First-principles data

Within ωB97X-D3(BJ), gaseous Mg(CH3O)Cp is found to have a dipole moment of 1.11 D.

gaseous Ru(dmpd)(NH2) (dmpd: 2,4-dimethylpentadienyl) was studied in ωB97X-D3(BJ), where its dipole moment equals 1.37 D.

Within ωB97M-V without VV10//ωB97X-D3(BJ), gaseous Mo(CO)5(py) (name: pentacarbonyl(pyridine)molybdenum) is found to have a dipole moment of 7.72 D.

gaseous La(C5HMe4)3 (C5HMe4 has SMILES Cc1c(C)c(C)[cH-]c1C) (from the crystal with space group R-3, 2 formula units per primitive cell, hypothetical packing copied from the Ce analogue) was studied in rev-vdW-DF2, where its dipole moment equals 0.03 D, its lowest harmonic wavenumber equals 37 cm-1 and its mean La-C bond length equals 2.843 Å.

Within ωB97X-D3(BJ), gaseous Ir(CH2CHCH2)(NH2)2(CO)3 is found to have a dipole moment of 3.05 D.

Within rev-vdW-DF2, gaseous La(iPr-guan)3 (from the crystal with space group C2/c, 4 formula units per primitive cell, hypothetical packing copied from the Nd analogue) is found to have a dipole moment of 0.04 D and a mean La-N bond length of 2.532 Å.

Within ωB97X-D3(BJ), gaseous Rh(CH3CH(CH3)O)F5 (remark: spin-contaminated; a ground state's spin is unsure; a species has a lower, rearranged form) is found to have a dipole moment of 7.64 D.

Within rev-vdW-DF2, gaseous Ti(C13H21)(C7H7) (C13H21 has SMILES CC(C)(C)c1cc[c-](C(C)(C)C)c1, C7H7 has SMILES C1=CC=C[CH-]C=C1) (from the crystal with space group P21/c, 4 formula units per primitive cell, hypothetical packing copied from the Zr analogue) is found to have a dipole moment of 2.15 D and a mean Ti-C bond length of 2.267 Å.

Within ωB97X-D3(BJ), gaseous Ta(OH)4I is found to have a dipole moment of 1.51 D.

Within ωB97X-D3(BJ), gaseous Mo(EtCp)2 is found to have a dipole moment of 1.06 D.

gaseous RuHF(CO)3 was studied in ωB97X-D3(BJ), where its dipole moment equals 2.55 D.

gaseous Mo(cyclo[CH2CHCHCHCHCHCH])(Si(OH)3)2(CO)2 was studied in ωB97X-D3(BJ), where its dipole moment equals 4.31 D.

Within ωB97X-D3(BJ), gaseous MoH3Cp(CO)2 is found to have a dipole moment of 3.63 D.

Within rev-vdW-DF2, gaseous Mn(C2H12B2N)2 (C2H12B2N has SMILES [BH3-][N+]([BH3-])(C)C) (from the crystal with space group I-42d, 4 formula units per primitive cell) is found to have a dipole moment of 0.02 D, a lowest harmonic wavenumber of 39 cm-1 and a mean Mn-B bond length of 2.372 Å.

Within ωB97X-D3(BJ), gaseous SiI2(OH)2 is found to have a dipole moment of 0.70 D.

gaseous Ga(iPr-guan)2H (from the crystal with space group P21/c, 4 formula units per primitive cell, hypothetical packing copied from the Al analogue) was studied in rev-vdW-DF2, where its dipole moment equals 2.34 D and its mean Ga-N bond length equals 2.087 Å.

Within ωB97X-D3(BJ), gaseous Ga(GeH2F)F2 is found to have a dipole moment of 3.05 D.

Within ωB97X-D3(BJ), gaseous TiH(N(CH3)2)2Cl is found to have a dipole moment of 3.95 D.

Within ωB97X-D3(BJ), gaseous NbH3CpI is found to have a dipole moment of 3.84 D.

gaseous Ni(dmae)2 (name: bis(2-dimethylaminoethoxo)nickel) was studied in ωB97M-V without VV10//ωB97X-D3(BJ), where its dipole moment equals 0.38 D.

gaseous MgCpCl (name: chloro(cyclopentadienyl)magnesium) was studied in ωB97M-V without VV10//ωB97X-D3(BJ), where its dipole moment equals 3.02 D.

gaseous Pt(CH3N(CH3)NH)(acac) (acac: acetylacetonate) was studied in ωB97X-D3(BJ), where its dipole moment equals 2.89 D.

Within ωB97X-D3(BJ), gaseous Ti(N(CH3)2)(NH2NH)Cl2 is found to have a dipole moment of 4.71 D.

gaseous Hf(Si(OSiH3)3)(CH3)2Cp was studied in ωB97X-D3(BJ), where its dipole moment equals 2.31 D.